Relaxed structures from a DFT study of these cases:
- the reaction Ga* + Cl* + C2H6(g) → Ga(C2H5)* + HCl(g) at a top Ga atom (originally bonded to 3 N and 2 Cl) on GaN(0001), with three Cl for every four top Ga atoms
- a top Ga atom (originally bonded to 3 N and 2 Cl) carrying 1 C2H5 (the surface has 1 Cl fewer) on GaN(0001), with three Cl for every four top Ga atoms

They can include metastable forms and reference structures, such as a clean host or a free molecule. Learned potentials proposed many of the starting structures, and made any amorphous part.

A slab (C2Cl8Ga48H14N48), relaxed in r2SCAN+rVV10 with the first 57 atoms held:
120
Lattice="11.0056 0 0 -5.5028 9.5311 0 0 0 32.5" pbc="T T F"
H 1.829 0.009 6
H -0.906 1.589 6
H 1.829 3.167 6
H 7.332 3.187 6
H 4.597 4.766 6
H 7.332 6.345 6
H 1.829 6.364 6
H -0.906 7.943 6
H 1.829 9.522 6
N 7.339 0.003 7.02
N 4.586 1.589 6.954
N 10.085 1.589 7.02
N 1.836 3.18 7.02
N 7.339 3.174 7.02
N -0.917 4.766 6.954
N 4.582 4.766 7.02
N -3.667 6.357 7.02
N 1.836 6.351 7.02
N -0.921 7.943 7.02
N 4.586 7.943 6.954
N -3.667 9.528 7.02
Ga 3.708 0.068 7.603
Ga 0.917 1.589 7.639
Ga 6.341 1.589 7.603
Ga 3.708 3.109 7.603
Ga -1.795 3.245 7.603
Ga 0.838 4.766 7.603
Ga 6.42 4.766 7.639
Ga -1.795 6.286 7.603
Ga 3.708 6.422 7.603
Ga 0.917 7.943 7.639
Ga 6.341 7.943 7.603
Ga 3.708 9.463 7.603
N 3.668 0 9.56
N 9.171 0 9.56
N 0.917 1.589 9.56
N 6.42 1.589 9.56
N -1.834 3.177 9.56
N 3.668 3.177 9.56
N 0.917 4.766 9.56
N 6.42 4.766 9.56
N -1.834 6.354 9.56
N 3.668 6.354 9.56
N -4.586 7.943 9.56
N 0.917 7.943 9.56
Ga 1.834 0 10.198
Ga 7.337 0 10.198
Ga -0.917 1.589 10.198
Ga 4.586 1.589 10.198
Ga 1.834 3.177 10.198
Ga 7.337 3.177 10.198
Ga -0.917 4.766 10.198
Ga 4.586 4.766 10.198
Ga -3.669 6.354 10.198
Ga 1.834 6.354 10.198
Ga -0.917 7.943 10.198
Ga 4.586 7.943 10.198
N 7.332 0.016 12.127
N -0.898 1.581 12.124
N 4.551 1.569 12.142
N 1.841 3.213 12.145
N 7.343 3.174 12.141
N 4.617 4.738 12.144
N -0.918 4.767 12.148
N 1.832 6.367 12.141
N 7.334 6.353 12.149
N 4.574 7.929 12.128
N -0.918 7.949 12.157
N -3.673 9.529 12.151
Ga 3.67 9.529 12.745
Ga 0.939 1.616 12.76
Ga 6.379 1.596 12.766
Ga -1.819 3.161 12.77
Ga 3.676 3.164 12.824
Ga 0.908 4.796 12.813
Ga 6.447 4.758 12.82
Ga 3.679 6.318 12.754
Ga -1.836 6.355 12.804
Ga 6.398 7.938 12.779
Ga 0.923 7.965 12.782
Ga -1.85 9.522 12.852
N 6.34 1.602 14.683
N 0.958 1.655 14.685
N -1.783 3.121 14.711
N 3.694 6.276 14.679
N -1.84 6.351 14.74
N 6.343 7.926 14.727
N 0.944 8.014 14.728
N 3.674 9.525 14.679
N 3.676 3.157 14.763
N 6.497 4.732 14.796
N 0.899 4.857 14.788
N -1.905 9.485 14.841
Ga 7.355 0.092 15.312
Ga -0.864 1.535 15.342
Ga 7.392 3.089 15.328
Ga 4.504 7.908 15.338
Ga -3.777 9.528 15.342
Ga 1.849 3.246 15.388
Ga 4.628 4.715 15.404
Ga -0.949 4.761 15.424
Ga -3.66 6.374 15.428
Ga 1.879 6.442 15.36
Ga -0.904 7.914 15.417
Ga 4.542 1.571 15.595
Cl 0.143 0.428 17.192
Cl 7.885 1.515 17.175
Cl 3.051 7.586 17.198
C 4.659 1.287 17.546
Cl 1.727 3.603 17.522
Cl -1.594 4.393 17.473
Cl 4.929 4.732 17.546
Cl -3.684 7.039 17.497
Cl -0.268 7.464 17.466
H 5.497 0.602 17.677
H -2.417 9.309 17.768
H 4.956 2.223 18.015
C 3.445 0.692 18.247
H 2.621 1.396 18.316
H 3.708 0.39 19.265

A slab (C2Cl8Ga48H14N48), relaxed in r2SCAN+rVV10 with the first 57 atoms held:
120
Lattice="11.0056 0 0 -5.5028 9.5311 0 0 0 32.5" pbc="T T F"
H 1.829 0.009 6
H -0.906 1.589 6
H 1.829 3.167 6
H 7.332 3.187 6
H 4.597 4.766 6
H 7.332 6.345 6
H 1.829 6.364 6
H -0.906 7.943 6
H 1.829 9.522 6
N 7.339 0.003 7.02
N 4.586 1.589 6.954
N 10.085 1.589 7.02
N 1.836 3.18 7.02
N 7.339 3.174 7.02
N -0.917 4.766 6.954
N 4.582 4.766 7.02
N -3.667 6.357 7.02
N 1.836 6.351 7.02
N -0.921 7.943 7.02
N 4.586 7.943 6.954
N -3.667 9.528 7.02
Ga 3.708 0.068 7.603
Ga 0.917 1.589 7.639
Ga 6.341 1.589 7.603
Ga 3.708 3.109 7.603
Ga -1.795 3.245 7.603
Ga 0.838 4.766 7.603
Ga 6.42 4.766 7.639
Ga -1.795 6.286 7.603
Ga 3.708 6.422 7.603
Ga 0.917 7.943 7.639
Ga 6.341 7.943 7.603
Ga 3.708 9.463 7.603
N 3.668 0 9.56
N 9.171 0 9.56
N 0.917 1.589 9.56
N 6.42 1.589 9.56
N -1.834 3.177 9.56
N 3.668 3.177 9.56
N 0.917 4.766 9.56
N 6.42 4.766 9.56
N -1.834 6.354 9.56
N 3.668 6.354 9.56
N -4.586 7.943 9.56
N 0.917 7.943 9.56
Ga 1.834 0 10.198
Ga 7.337 0 10.198
Ga -0.917 1.589 10.198
Ga 4.586 1.589 10.198
Ga 1.834 3.177 10.198
Ga 7.337 3.177 10.198
Ga -0.917 4.766 10.198
Ga 4.586 4.766 10.198
Ga -3.669 6.354 10.198
Ga 1.834 6.354 10.198
Ga -0.917 7.943 10.198
Ga 4.586 7.943 10.198
N 7.324 0.034 12.136
N -0.89 1.57 12.125
N 1.841 3.209 12.148
N 7.347 3.18 12.143
N 4.61 4.738 12.141
N -0.919 4.756 12.145
N -3.674 6.365 12.136
N 1.82 6.368 12.14
N 4.561 7.926 12.125
N -3.664 9.523 12.147
N 4.563 1.571 12.155
N -0.909 7.946 12.153
Ga 3.66 9.526 12.75
Ga 0.951 1.603 12.762
Ga 6.386 1.62 12.812
Ga -1.815 3.145 12.764
Ga 3.676 3.162 12.828
Ga 0.906 4.791 12.817
Ga 6.446 4.77 12.799
Ga 3.662 6.316 12.754
Ga -1.837 6.352 12.77
Ga 6.386 7.945 12.77
Ga 0.931 7.974 12.79
Ga -1.839 9.518 12.85
N 0.992 1.616 14.688
N -1.762 3.084 14.706
N -1.848 6.336 14.702
N 3.648 6.271 14.672
N 6.31 7.935 14.716
N 0.953 8.034 14.737
N 3.655 9.521 14.681
N 6.364 1.677 14.754
N 3.673 3.164 14.775
N 0.882 4.837 14.795
N 6.493 4.782 14.752
N -1.871 9.468 14.83
Ga -0.833 1.499 15.315
Ga 4.468 7.898 15.332
Ga 7.344 0.117 15.36
Ga 1.842 3.228 15.386
Ga 7.421 3.19 15.394
Ga 4.627 4.737 15.365
Ga -0.974 4.75 15.387
Ga -3.665 6.409 15.384
Ga 1.835 6.44 15.431
Ga -0.891 7.883 15.372
Ga -3.743 9.486 15.377
Ga 4.551 1.597 15.624
Cl 0.05 0.523 17.224
Cl 3.215 7.458 17.247
Cl -2.315 4.277 17.261
Cl -0.073 6.888 17.284
Cl -3.386 7.464 17.349
Cl 7.637 1.038 17.373
H 4.701 0.06 17.541
H 3.141 0.827 17.497
C 4.221 1.047 17.503
Cl 1.62 3.533 17.533
Cl 5.093 4.692 17.489
C 4.54 1.794 18.79
H 5.581 2.106 18.838
H 3.919 2.679 18.899
H 4.347 1.141 19.645

A slab (C2Cl8Ga48H14N48), relaxed in r2SCAN+rVV10 with the first 57 atoms held:
120
Lattice="11.0056 0 0 -5.5028 9.5311 0 0 0 32.5" pbc="T T F"
H 1.829 0.009 6
H -0.906 1.589 6
H 1.829 3.167 6
H 7.332 3.187 6
H 4.597 4.766 6
H 7.332 6.345 6
H 1.829 6.364 6
H -0.906 7.943 6
H 1.829 9.522 6
N 7.339 0.003 7.02
N 4.586 1.589 6.954
N 10.085 1.589 7.02
N 1.836 3.18 7.02
N 7.339 3.174 7.02
N -0.917 4.766 6.954
N 4.582 4.766 7.02
N -3.667 6.357 7.02
N 1.836 6.351 7.02
N -0.921 7.943 7.02
N 4.586 7.943 6.954
N -3.667 9.528 7.02
Ga 3.708 0.068 7.603
Ga 0.917 1.589 7.639
Ga 6.341 1.589 7.603
Ga 3.708 3.109 7.603
Ga -1.795 3.245 7.603
Ga 0.838 4.766 7.603
Ga 6.42 4.766 7.639
Ga -1.795 6.286 7.603
Ga 3.708 6.422 7.603
Ga 0.917 7.943 7.639
Ga 6.341 7.943 7.603
Ga 3.708 9.463 7.603
N 3.668 0 9.56
N 9.171 0 9.56
N 0.917 1.589 9.56
N 6.42 1.589 9.56
N -1.834 3.177 9.56
N 3.668 3.177 9.56
N 0.917 4.766 9.56
N 6.42 4.766 9.56
N -1.834 6.354 9.56
N 3.668 6.354 9.56
N -4.586 7.943 9.56
N 0.917 7.943 9.56
Ga 1.834 0 10.198
Ga 7.337 0 10.198
Ga -0.917 1.589 10.198
Ga 4.586 1.589 10.198
Ga 1.834 3.177 10.198
Ga 7.337 3.177 10.198
Ga -0.917 4.766 10.198
Ga 4.586 4.766 10.198
Ga -3.669 6.354 10.198
Ga 1.834 6.354 10.198
Ga -0.917 7.943 10.198
Ga 4.586 7.943 10.198
N 7.328 0.029 12.134
N -0.89 1.573 12.121
N 1.842 3.209 12.143
N 7.349 3.181 12.142
N 4.61 4.739 12.142
N -0.92 4.759 12.141
N 1.82 6.371 12.139
N 7.328 6.359 12.138
N 4.566 7.924 12.125
N 4.561 1.571 12.16
N -0.914 7.951 12.16
N -3.661 9.522 12.153
Ga 3.666 9.526 12.742
Ga 0.949 1.605 12.757
Ga 6.391 1.618 12.803
Ga -1.813 3.149 12.765
Ga 3.674 3.166 12.83
Ga 0.905 4.792 12.807
Ga 6.443 4.765 12.808
Ga 3.662 6.316 12.755
Ga -1.84 6.35 12.77
Ga 6.389 7.941 12.772
Ga 0.928 7.974 12.789
Ga -1.84 9.522 12.866
N 0.987 1.621 14.677
N 6.376 1.663 14.735
N -1.755 3.092 14.705
N -1.855 6.336 14.698
N 3.645 6.273 14.675
N 6.317 7.928 14.718
N 0.946 8.038 14.74
N 3.671 9.519 14.671
N 3.667 3.165 14.777
N 0.882 4.839 14.771
N 6.484 4.764 14.767
N -1.875 9.474 14.884
Ga 7.361 0.115 15.341
Ga -0.834 1.503 15.311
Ga 4.473 7.894 15.327
Ga 1.833 3.234 15.374
Ga 7.432 3.172 15.402
Ga 4.619 4.736 15.381
Ga -0.967 4.758 15.397
Ga -3.672 6.392 15.39
Ga 1.829 6.437 15.42
Ga -0.895 7.87 15.378
Ga -3.764 9.492 15.388
Ga 4.568 1.59 15.612
Cl 0.15 0.478 17.208
Cl -0.069 6.77 17.244
Cl 3.163 7.536 17.229
Cl 7.786 1.144 17.307
Cl -2.333 4.283 17.259
Cl -3.425 7.367 17.379
Cl 1.489 3.565 17.511
Cl 4.995 4.846 17.519
C 4.502 1.619 17.585
H 3.587 2.16 17.833
H 5.312 2.273 17.899
H -1.742 9.157 18.109
H 0.008 9.326 18.237
C 4.563 0.316 18.369
H 4.464 0.519 19.439

A slab (C2Cl8Ga48H14N48), relaxed in r2SCAN+rVV10 with the first 57 atoms held:
120
Lattice="11.0056 0 0 -5.5028 9.5311 0 0 0 32.5" pbc="T T F"
H 1.829 0.009 6
H -0.906 1.589 6
H 1.829 3.167 6
H 7.332 3.187 6
H 4.597 4.766 6
H 7.332 6.345 6
H 1.829 6.364 6
H -0.906 7.943 6
H 1.829 9.522 6
N 7.339 0.003 7.02
N 4.586 1.589 6.954
N 10.085 1.589 7.02
N 1.836 3.18 7.02
N 7.339 3.174 7.02
N -0.917 4.766 6.954
N 4.582 4.766 7.02
N -3.667 6.357 7.02
N 1.836 6.351 7.02
N -0.921 7.943 7.02
N 4.586 7.943 6.954
N -3.667 9.528 7.02
Ga 3.708 0.068 7.603
Ga 0.917 1.589 7.639
Ga 6.341 1.589 7.603
Ga 3.708 3.109 7.603
Ga -1.795 3.245 7.603
Ga 0.838 4.766 7.603
Ga 6.42 4.766 7.639
Ga -1.795 6.286 7.603
Ga 3.708 6.422 7.603
Ga 0.917 7.943 7.639
Ga 6.341 7.943 7.603
Ga 3.708 9.463 7.603
N 3.668 0 9.56
N 9.171 0 9.56
N 0.917 1.589 9.56
N 6.42 1.589 9.56
N -1.834 3.177 9.56
N 3.668 3.177 9.56
N 0.917 4.766 9.56
N 6.42 4.766 9.56
N -1.834 6.354 9.56
N 3.668 6.354 9.56
N -4.586 7.943 9.56
N 0.917 7.943 9.56
Ga 1.834 0 10.198
Ga 7.337 0 10.198
Ga -0.917 1.589 10.198
Ga 4.586 1.589 10.198
Ga 1.834 3.177 10.198
Ga 7.337 3.177 10.198
Ga -0.917 4.766 10.198
Ga 4.586 4.766 10.198
Ga -3.669 6.354 10.198
Ga 1.834 6.354 10.198
Ga -0.917 7.943 10.198
Ga 4.586 7.943 10.198
N 1.844 0.044 12.145
N 4.618 1.567 12.141
N 10.089 1.585 12.147
N 1.836 3.184 12.146
N 4.57 4.75 12.133
N -0.913 4.761 12.148
N 7.325 6.347 12.14
N 1.832 6.375 12.126
N -0.953 7.929 12.143
N 4.606 7.937 12.128
N 1.838 9.527 12.145
N 7.331 3.179 12.153
Ga 3.671 6.355 12.749
Ga 3.68 0.012 12.829
Ga 0.907 1.618 12.822
Ga 6.436 1.582 12.841
Ga 3.681 3.132 12.78
Ga 9.169 3.173 12.8
Ga 0.928 4.788 12.775
Ga 6.395 4.762 12.782
Ga -1.855 6.327 12.806
Ga 0.88 7.95 12.757
Ga -4.557 7.973 12.752
Ga 3.682 9.513 12.774
N 3.692 3.09 14.706
N 9.172 3.172 14.736
N 0.949 4.844 14.72
N 6.342 4.763 14.731
N 3.672 6.363 14.688
N -4.525 8.013 14.679
N 0.833 7.952 14.681
N 3.716 9.466 14.721
N 3.689 0.015 14.769
N 6.494 1.559 14.81
N 0.894 1.675 14.796
N -1.904 6.282 14.777
Ga 4.497 4.733 15.323
Ga 1.852 6.442 15.341
Ga 4.662 7.892 15.333
Ga 1.884 9.45 15.336
Ga 1.863 0.075 15.395
Ga 10.054 1.582 15.43
Ga 7.348 3.202 15.405
Ga 1.87 3.267 15.362
Ga -0.894 4.734 15.415
Ga 7.241 6.357 15.358
Ga -0.99 7.912 15.389
Ga 4.632 1.569 15.618
Cl 3.082 4.47 17.196
Cl 5.684 6.85 17.211
Cl 2.239 7.848 17.209
Cl -0.209 4.208 17.433
Cl 1.806 0.445 17.532
Cl 9.408 1.175 17.479
C 5.123 1.313 17.527
H 6.22 1.364 17.508
Cl 7.368 3.924 17.473
Cl -1.267 7.473 17.51
H 4.87 0.262 17.681
C 4.636 2.096 18.741
H 4.978 3.128 18.73
H 3.551 2.092 18.822
H 5.035 1.631 19.647
